Simulation summary

rev-vdW-DF2//r²SCAN+rVV10 gives BCl3 adsorbed on a free monolayer of MoSe2 (coverage 0.66 per nm², intact) (remark: not checked against measurements) an adsorption energy E<sub>ads</sub> (negative = exothermic) of -0.34 eV.

HSE predicts that missing O atom with N added, near the boundary of amorphous La<sub>2</sub>O<sub>3</sub> on amorphous SiO<sub>2</sub> (1.8 Å into the amorphous La2O3 from interface 1) (remark: one site in one model) has a total spin moment in charge state +2 of 1 Bohr magnetons, a shortest bond length of the N atom, to O, charge state +2 of 1.328 Å, a q<sub>IAO</sub>(N), charge state +2 of -0.32 e and a Hirshfeld spin moment of the N atom carrying the most spin, charge state +2 of 0.58 Bohr magnetons.

binary-encounter-Bethe (BEB) theory on G0W0 levels//ωB97X-D3(BJ) predicts that gaseous Rh(NH2)(chd) (name: amido(1,3-cyclohexadiene)rhodium) (remark: not checked against measurements) has an electron collisional ionisation rate coefficient in a Maxwellian plasma with kT_e = 2 eV of 1.6e-15 m³/s, an electron collisional ionisation rate coefficient in a Maxwellian plasma with kT_e = 3 eV of 9.3e-15 m³/s, an electron collisional ionisation rate coefficient in a Maxwellian plasma with kT_e = 5 eV of 4.7e-14 m³/s and an electron collisional ionisation rate coefficient in a Maxwellian plasma with kT_e = 10 eV of 2.1e-13 m³/s.

HISS predicts that the (V<sub>N</sub> + Fe<sub>Ga</sub>) complex in hexagonal GaN (net spin 4 μB at charge +2 and 5 μB at charge +1) (remark: such values missed their lab check) has a PL FWHM (0 K, electron capture, initial charge +2) of 0.40 eV.

LAK on r²SCAN geometries predicts that a Zn atom (bonded to 4 O; 3.96 Å from the defect) at an O vacancy with one H 3.5 Å away (charge -1; as H on metal; the missing O was bonded to 2 In and 1 Zn; the metals nearest to the vacant site are In at 1.6 Å, Zn at 1.7 Å, Zn at 1.8 Å, In at 3.6 Å and Zn at 4.0 Å) in amorphous In-Ga-Zn oxide (In:Ga:Zn = 2:1:2) (remark: such values missed their lab check; a learned potential made the glass; metals trap two of the electrons, and in HSE06 such forms are almost never as stable as charge +1) has a C_Q(⁶⁷Zn) of 19.2 MHz.

r²SCAN gives interstitial O in amorphous In-Ga oxide (In:Ga = 3:1) (at a site where it rests at charge 0 as a peroxide ion, with O bonded to In at 2.11 Å, In at 2.13 Å, and O bonded to In at 2.12 Å, Ga at 2.14 Å) (remark: a learned potential made the glass; not checked against measurements, and a related check on crystals missed; a single hole may be bound too weakly; one site in one model; includes a lasting rearrangement of the glass) a correlation energy U of 0.07 eV.

r²SCAN predicts that Re migration along the Σ9 (221)[1-10] symmetrical tilt grain boundary in fcc Ir (remark: this method missed its lab check; not relaxed in its magnetic state) has an activation energy in the easiest direction minus the bulk value of -1.51 eV and an activation energy in the easiest direction minus the bulk value, plus the segregation energy of -1.64 eV.

HSE06 on r²SCAN+rVV10 geometries predicts that Y:HfO<sub>2</sub> in the antipolar Pbca phase, 6.25 cation% Y, with compensating V_O on 1.56% of O sites (clamped to the polar phase's (111) plane at 0% biaxial strain, in its own lowest orientation, one quasi-random Hf30Y2O63 cell) (remark: not checked against measurements) has a calculated electronic band gap (counting any defect levels) of 5.51 eV.

r²SCAN gives an extra Bi atom in amorphous Ru80P20 (relaxed from the largest voids, mean over sites) (remark: a learned potential made the glass) a Bi Bader charge at the local minimum of 0.48 e, a V<sub>B</sub>(Bi), relaxed site of 18.5 Å³, a local magnetic moment of Bi in the relaxed position of 0 Bohr magnetons and an equilibrium distance between Bi and the closest atom of 2.62 Å.

TASK on r²SCAN+rVV10 geometries gives γ-InSe (R3m) with Zn on 3.12% of the In sites (5.3×10²⁰ cm⁻³) (bulk layered crystal, periodic array of neutral dopants, site beside 3 Se and 1 In (in its layer's lower half, along z), at the undoped r2SCAN+rVV10 lattice, site symmetry 3m, no spin-orbit coupling) (remark: not checked against measurements; another form is close in energy, and other methods may prefer it) an ε<sub>v</sub> − ε<sub>F</sub> of 0.294 eV and a conduction band edge energy measured from the Fermi level of 1.750 eV.

r²SCAN+rVV10 gives the reaction B-N + H2S → B-SH + H-N of one molecule with one B-N bond in threefold-coordinated (sp²) amorphous BN (at one 1.51 Å bond picked as typical, with the attacked B bonded to 3 N, and the leaving N to 3 B at angles of 102° and 125° to the bond) (remark: this method missed its lab check on reaction energies; the glass is a bond-switching model; other bonds change too) a reaction energy relative to the gas-phase molecule and the pristine glass (negative = exothermic) of 0.94 eV.

harmonic transition-state theory on r²SCAN+rVV10//rev-vdW-DF2 gives the reaction HfCp(NH)Cl2* + H* → HfCp(NH)Cl* + HCl* on Hf/N-terminated HfN(100) (remark: the same calculation in rev-vdW-DF2 missed its lab check on barriers; the surface itself rearranges; freeing the products takes more than this barrier; only an estimate, as no saddle converged; a reactant or product has no intact minimum) a log10 of the forward rate constant in s⁻¹ at 200 °C, per site at unit coverages of -11.4, a log10 of the forward rate constant in s⁻¹ at 300 °C, per site at unit coverages of -7.2 and a log10 of the forward rate constant in s⁻¹ at 400 °C, per site at unit coverages of -4.3.

DD-r²SCAN gives a Ta<sub>Ga</sub> center in zinc-blende GaAs (No. 216) (in its lowest form at each charge) a transition level ε(2+/+) measured from the VBM of 0.16 eV, a rate of change with pressure of E<sub>T</sub> − E<sub>V</sub> for the (+2/+1) level of -19 meV/GPa and a ∂(E<sub>CBM</sub> − ε(+2/+1))/∂P of 132 meV/GPa.

CCSD(T)//ωB97X-D3(BJ) predicts that gaseous BMe2(SiMe3) (name: dimethyl(trimethylsilyl)borane) (remark: not checked against measurements) has an ionisation energy (vertical) of 8.97 eV and an adiabatic ionization energy (AIE) of 8.03 eV.

r²SCAN with HSE06 band edges predicts that a S<sub>As</sub> center in gallium aluminum arsenide (Ga<sub>7</sub>AlAs<sub>8</sub>) (No. 216) (an ordered alloy, on the 16e site with 1 Al + 3 Ga neighbours at a mean 2.45 Å) (remark: this method missed its lab check) has a highest stable charge state of 1 e and a minimum stable charge q<sub>min</sub> of 0.00 e.

rev-vdW-DF2//r²SCAN+rVV10 predicts that the reaction I(g) → I(surface) on I/Rh(100) with 10.5 I atoms nm⁻² adsorbed on the originally clean surface (1.15 nm² cell) (remark: r2SCAN+rVV10 missed its lab check; a rebuilt layer, which a real surface needn't reach; r2SCAN+rVV10's magnetism here may be an artefact) has a mean energy change of the reaction on going from zero to this coverage of -2.68 eV.

RPBE-D3//r²SCAN+rVV10 predicts that HCOOH adsorbed on germanium (100)-(2×1) terminated with one Cl per dimer atom (coverage 0.78 per nm², intact) (remark: not checked against measurements) has an adsorption energy E<sub>ads</sub> (negative = exothermic) of -0.31 eV.

HISS gives O-site N with added H close to the a-HfO<sub>2</sub>/a-In<sub>3</sub>GaZn<sub>2</sub>O<sub>8</sub> interface (2.6 Å into the amorphous In3GaZn2O8 from interface 1) (remark: one site in one model; includes a wider rearrangement of the stack; the passivant doesn't stay bonded at the defect; not checked against measurements) an energy required to remove the H atom to a free neutral atom at fixed defect charge +1 of 3.56 eV.

r²SCAN gives an In atom (with a share of the trapped electrons; neighbours O at 2.14, 2.16, 2.21 and 2.26 Å; nearest metal In at 3.22 Å; 2.03 Å from the defect) at an O vacancy with one H 4.4 Å away (charge -1; as H on metal; the missing O was bonded to 2 In and 2 Zn; the metals nearest to the vacant site are In at 1.8 Å, In at 2.0 Å, Zn at 2.2 Å, Zn at 3.2 Å and In at 3.5 Å) in a-In-Zn-O (cation ratio In:Zn = 2:1) (remark: a learned potential made the glass; the structure isn't a minimum in HSE06; it may ionize in a larger cell; metals trap two of the electrons, and in HSE06 such forms are almost never as stable as charge +1) a s-electron gain inside the atomic sphere vs. the same atom with no defect of 0.09.

RPBE predicts that Ti replacing Si at the coincidence interface between tetragonal MoSi<sub>2</sub> (110) and β-phase Si<sub>3</sub>N<sub>4</sub> (0001) (one solute atom per 0.53 nm², matched at 3:1 surface cells, rotated by 29.9°, Si3N4 strained by 3.1% and 2.8%) (remark: the same calculation in r2SCAN missed its lab check; an idealized interface, with no sites tried inside the Si3N4; the fracture surfaces are metastable) has a Rice-Wang change in work of separation per solute atom, solute on the MoSi<sub>2</sub> fracture surface (negative if embrittling) of 0.45 eV.

HSE gives an O vacancy decorated with 2 H atoms in the interfacial region of HfO<sub>2</sub>/SiO<sub>2</sub> on Si<sub>0.75</sub>Ge<sub>0.25</sub>(001) strained to Si (1.3 Å into the amorphous SiO2 from interface 1, the upper (001) face of Si0.75Ge0.25 against SiO2) (remark: one site in one model; the passivant doesn't stay bonded at the defect; its depth differs with its charge; not checked against measurements) a binding energy against dissociation into 2 free H atoms (positive = bound), with charge +1 conserved of 3.93 eV.

PBEsol on rescaled r²SCAN geometries gives interstitial C paired with interstitial O in Mo (No. 229) (108-site supercell, 3.79 Å apart, sharing 1 host neighbour, C beside 6 Mo, O beside 5 Mo) (remark: not checked against measurements; the interaction reaches far, so further shells and periodic images may matter) a binding energy E<sub>b</sub> (positive values indicate an attractive interaction) of 0.478 eV.

HISS predicts that As on Al's site in alpha-Al2O3 (R-3c) (net spin 0 μB at charge +2 and 1 μB at charge +1) (remark: one charge is never the lowest (negative U); such values missed their lab check) has a vertical emission energy for radiative electron capture at charge state +2 of 2.29 eV, a vertical photoionisation energy for electron release from charge state +1 of 6.73 eV, a vertical optical emission energy, defect to valence band, charge +1 before capture of 2.71 eV and a Franck-Condon photoionization energy for hole release from charge +2 of 7.15 eV.

LAK with a full core hole on r²SCAN geometries gives an O atom (neighbours Ga at 1.81 Å (which has 4 O), Ga at 1.83 Å (4 O), Zn at 2.08 Å (5 O); 2.68 Å from the defect) at an O vacancy (charge 0; the missing O was bonded to 3 Ga; nearest metals Ga at 1.6 Å, Ga at 1.7 Å, Ga at 2.3 Å, Ga at 3.2 Å and Ga at 3.3 Å) in amorphous Ga-Zn oxide (Ga:Zn = 5:1) (remark: such values missed their lab check; a learned potential made the glass; includes a lasting rearrangement of the glass) an O K-edge onset energy relative to that of the same atom in the defect-free cell of -0.73 eV and a ΔE<sub>centroid</sub> (O K-edge XAS, relative to the same atom without the defect) of 0.26 eV.